{"formula": "hafnium silicon telluride", "case": "Br substituting for Te in a sheet, under +0.5% of biaxial strain in its plane, 1 in 8", "xc": "PBEsol", "remark": "doubtful", "N(E) within ~0.4 eV of EF [states/eV per atom]": 0.280}
{"formula": "TiZn", "case": "(110) film, about 9 Å thick, with Pd for the outermost Zn", "xc": "PBEsol", "average nearest-neighbour interatomic distance [Å]": 2.620, "separation of the outermost nuclei along the surface normal [Å]": 6.839, "distance from a substituted site to the nearest host atom in the film [Å]": 2.586}
{"formula": "Ga2AlInAsSb3", "sg": "Cm", "xc": "PET-OMat-S (machine-learned potential)", "V/N [A^3/atom]": 29.9}
{"formula": "Bh CoPt (11-20)", "case": "9.4 Å film", "xc": "PBEsol", "surface formation energy [J m-2]": 2.47}
{"formula": "Si7C", "sg": "No. 2", "case": "N substituting for C, 1 in 4", "xc": "r2SCAN", "N(E) within ~0.4 eV of EF [states/eV per atom]": 0.113}
{"formula": "In5P3As2", "sg": "No. 119", "case": "Si substituting for In (site 2 of 3), 10% Si", "xc": "PBEsol", "a-axis length [Å]": 4.213, "length of lattice vector c [Å]": 29.13, "average nearest-neighbor distance at the 4-coordinate dopant site [Å]": 2.347, "volume change per atom [%]": -2.229}
{"formula": "YLuAsBi", "sg": "No. 160", "xc": "PBEsol", "remark": "doubtful: it includes the strain energy of another functional's geometry", "E_f [eV/atom]": -1.14}
{"formula": "Ta2NbWCo12", "sg": "No. 139", "xc": "PBE", "remark": "doubtful: it includes the strain energy of another functional's geometry", "E_f [eV/atom]": -0.16}
{"formula": "CsAgO", "sg": "No. 139", "case": "Pb substituting for Ag, 25% Pb", "xc": "PBE+D3(BJ)", "cell spin magnetic moment [Bohr magnetons]": 1, "largest on-site spin moment [Bohr magnetons]": 0.711}
{"formula": "Si5C2Ge3 (100)", "sg": "No. 119", "case": "7.1 Å film", "xc": "r2SCAN", "WF [eV]": 4.66}
{"formula": "SnGeCr4Si2Se12", "case": "atomically thin sheet", "xc": "LDA", "remark": "doubtful", "electron affinity [eV]": 5.02}
{"formula": "SnMoS4", "sg": "Cm", "case": "sheet, 1 layer", "xc": "PBE+D3(BJ)", "N(E) within ~0.2 eV of EF [states/eV per atom]": 0.362}
{"formula": "γ-aluminum hydride (010)", "case": "3.7 Å film", "xc": "revPBE+D3(BJ)", "electron affinity [eV]": 2.51}
{"formula": "Mg2SnS3", "sg": "No. 71", "case": "neutral vacant Sn site, 30-atom cell", "xc": "PBE", "theoretical maximum bandgap in the neighbourhood of the Fermi energy [eV]": 1.107, "theoretical E_gap (HOMO-LUMO) [eV]": 0.185}
{"formula": "IrCo5", "sg": "No. 65", "xc": "PBEsol", "N(E) within ~0.2 eV of EF [states/eV per atom]": 1.438, "spin polarization near the Fermi level [%]": -29.15, "largest on-site spin moment [Bohr magnetons]": 1.527}
{"formula": "SiGe4C3", "sg": "No. 215", "xc": "GFN1-xTB (tight binding)", "V/N [A^3/atom]": 15.2}